First-principles data

| formula | space group | case | method | remark | result |
|---|---|---|---|---|---|
| Pd6Cu5Ge | Cmmm | (010) surface, 6.3 Å film | r2SCAN+D3(BJ)-ATM | doubtful | electronic DOS in a window of about ±0.2 eV centered on the Fermi energy 0.371 states/eV per atom |
| BaK2O4Pt | I-4m2 | Sb_Pt, on 1 of 4 sublattice sites | PBEsol | - | electronic DOS in a window of about ±0.4 eV centered on the Fermi energy 0.709 states/eV per atom |
| AgMgRbTe2 | I-4m2 | (1 0 0) surface plane, t_film = 6.7 Å | PBEsol | - | conduction band minimum below the vacuum level 3.05 eV |
| AlCu2InSSe3 | P1 | Cu_Al⁰, supercell size: 40 atoms, reference: pure elements | PET-OMat-S (machine-learned potential) | - | formation enthalpy 1.85 eV |
| RbS5Tl | Cm | V_S⁰ (site 1 of 3), simulation box of 28 atoms | DD-RSH-CAM | - | calculated widest DOS gap near the Fermi level E_F 3.512 eV; calculated gap between the highest occupied and lowest unoccupied levels 3.512 eV |
| AuIn4Pd | P4/mmm | B_i⁰, supercell size: 24 atoms, reference: pure elements | LDA | doubtful: it includes the strain energy of another functional's geometry | formation enthalpy 2.40 eV |
| IrO2 | Pa-3 | F substituting for O, 1 in 16 | PBEsol | - | electronic DOS in a window of about ±0.4 eV centered on the Fermi energy 0.590 states/eV per atom |
| Ca2Na3O6Ta | Fddd | Cu_i⁰, supercell size: 24 atoms, reference: pure elements | HSE06 | doubtful: it includes the strain energy of another functional's geometry | formation enthalpy 5.34 eV |